Simulation summary

We ran PBEsol on HSE06 geometries on Mn(Al) in w-AlN (charge -1, spin 5/2, about C3v symmetry, nucleus: N with 4 Al at 1.89 to 1.90 Å, 3.09 Å from the atom with the most spin) and found that its a_iso(¹⁴N) is 1.23 MHz, its nitrogen-14 anisotropic hyperfine parameter (A∥ − a)/2 is 0.30 MHz, its ¹⁴N quadrupole coupling constant e²qQ/h is -0.02 MHz and its atomic spin population (Voronoi partitioning) is 0.019 electrons.
When Ir(Ga) in wurtzite GaN (#186) (charge -1, spin 3/2, about C3v symmetry, nucleus: N with 3 Ga at 1.90 Å and 1 Ir at 2.11 Å, 2.11 Å from the atom with the most spin) is calculated with DD-PBE0 on HSE06 geometries, the a_iso(¹⁴N) is 4.58 MHz, the nitrogen-14 anisotropic hyperfine parameter (A∥ − a)/2 is 1.09 MHz, the ¹⁴N quadrupole coupling constant e²qQ/h is 0.03 MHz and the atomic spin population (Voronoi partitioning) is 0.155 electrons.